Calculated properties

compound & space group & theory & mean distance from the Cr site to its 14 nearest neighbours [Å] \\
\hline
Ti3Nb2Cr2 & C2/m & DFT-r2SCAN & 2.866 \\
Cr8Al & C2/m & DFT-r2SCAN & 2.624 \\
VCr2 & P21/m & DFT-r2SCAN & 2.638 \\